{"compound": "FeRu3Pt8", "space_group": "C2/m", "method": "DFT-r2SCAN", "remark": "not the ground state; doubtful", "magnetic moment [μB per atom]": 0.52}